Computed values

Formula & Case & Functional & Remark & Bader charge on P at the site of attack [e] & Bader charge on the leaving O atom [e] \\
\hline
borophosphosilicate glass (BPSG) with 3 B and 2 P atoms per 14 Si atoms (Si$_{28}$B$_{6}$P$_{4}$O$_{75}$ cell) & reaction P-O + HCl → P-Cl + H-O of one molecule with one P-O bond, at one 1.58 Å bond picked for a low product, with the attacked P bonded to 4 O, and the leaving O to 1 P and 1 Si at an angle of 122° to the bond, before the molecule comes & r²SCAN+rVV10 & the glass is a bond-switching model & 3.74 & -1.59 \\